Relaxed structures from a DFT study of the reaction Ru(C6H6)(chd)* → Ru(C6H6)* + chd* on Ru(10-15) precovered with 5.9 NH per nm²

They can include metastable forms and reference structures, such as a clean host or a free molecule. Learned potentials proposed many of the starting structures, and made any amorphous part.

A slab (H10N10Ru100), relaxed in rev-vdW-DF2 with the first 50 atoms held:
120
Lattice="14.2115 0 0 -6.4626 11.9131 0 0 0 25" pbc="T T F"
Ru 7.378 0.919 6
Ru 6.086 3.301 6
Ru 4.793 5.684 6
Ru 3.501 8.067 6
Ru 2.208 10.449 6
Ru 0.273 0.148 6.134
Ru -1.02 2.53 6.134
Ru -2.312 4.913 6.134
Ru -3.605 7.296 6.134
Ru -4.897 9.678 6.134
Ru 4.793 1.058 6.803
Ru 3.501 3.441 6.803
Ru 2.208 5.824 6.803
Ru 0.916 8.206 6.803
Ru -0.377 10.589 6.803
Ru 11.899 0.287 6.937
Ru 10.607 2.67 6.937
Ru 9.314 5.053 6.937
Ru 8.022 7.435 6.937
Ru 6.729 9.818 6.937
Ru 2.208 1.198 7.607
Ru 0.916 3.581 7.607
Ru -0.377 5.963 7.607
Ru -1.669 8.346 7.607
Ru -2.962 10.729 7.607
Ru 9.314 0.427 7.741
Ru 8.022 2.81 7.741
Ru 6.729 5.192 7.741
Ru 5.437 7.575 7.741
Ru 4.144 9.957 7.741
Ru -0.377 1.338 8.411
Ru -1.669 3.72 8.411
Ru -2.962 6.103 8.411
Ru -4.254 8.485 8.411
Ru -5.547 10.868 8.411
Ru 6.729 0.567 8.544
Ru 5.437 2.949 8.544
Ru 4.144 5.332 8.544
Ru 2.852 7.714 8.544
Ru 1.559 10.097 8.544
Ru 11.25 1.477 9.214
Ru 9.957 3.86 9.214
Ru 8.665 6.242 9.214
Ru 7.372 8.625 9.214
Ru 6.08 11.008 9.214
Ru 4.144 0.706 9.348
Ru 2.852 3.089 9.348
Ru 1.559 5.471 9.348
Ru 0.267 7.854 9.348
Ru -1.026 10.237 9.348
Ru 8.666 1.644 10.03
Ru 7.368 4 10.006
Ru 4.792 8.773 10.013
Ru 3.522 11.149 10.041
Ru 1.568 0.838 10.11
Ru 0.276 3.235 10.118
Ru -1.029 5.617 10.14
Ru 6.106 6.398 10.05
Ru -2.31 7.982 10.139
Ru -3.603 10.386 10.119
Ru 6.072 1.772 10.784
Ru 4.789 4.12 10.802
Ru 3.491 6.532 10.82
Ru 2.204 8.899 10.779
Ru 0.894 11.284 10.763
Ru 13.183 0.973 10.934
Ru 11.895 3.373 10.911
Ru 10.621 5.762 10.938
Ru 9.287 8.121 10.941
Ru 8.044 10.529 10.949
Ru 3.458 1.884 11.624
Ru 2.164 4.25 11.586
Ru 0.883 6.614 11.598
Ru -0.444 9.026 11.606
Ru -1.711 11.393 11.619
Ru 10.598 1.133 11.813
Ru 8 5.938 11.823
Ru 6.741 8.243 11.837
Ru 9.327 3.516 11.854
Ru 5.409 10.702 11.857
Ru 0.945 1.988 12.311
Ru -2.991 9.223 12.332
Ru -4.196 11.591 12.334
Ru -0.275 4.416 12.368
Ru -1.57 6.876 12.38
Ru 7.915 1.175 12.527
Ru 5.359 5.957 12.478
Ru 2.714 10.805 12.522
Ru 6.54 3.524 12.608
Ru 3.97 8.362 12.656
Ru 8.789 9.381 13.109
Ru 7.508 11.769 13.11
Ru 5.376 1.408 13.23
Ru 12.576 2.165 13.188
N 8.159 4.476 13.192
Ru 9.997 7.025 13.207
Ru 1.512 8.479 13.225
N 5.655 9.229 13.199
Ru 0.243 10.918 13.215
N 10.433 2.646 13.348
Ru 4.151 3.766 13.321
Ru 11.406 4.533 13.266
N 11.975 0.198 13.444
Ru 2.839 6.218 13.362
N 8.004 7.463 13.436
N -2.557 6.369 14.047
N -1.06 3.85 14.121
N 1.848 11.817 14.076
H 9.955 2.369 14.216
H 8.478 4.66 14.152
H 5.991 9.414 14.154
H 7.504 7.165 14.285
H 4.951 11.883 14.276
N 3.033 7.943 14.419
N 3.474 4.914 14.682
H -2.115 6.594 14.946
H -0.616 4.012 15.031
H 8.559 0.05 15.061
H 3.345 8.123 15.38
H 3.86 5.111 15.614
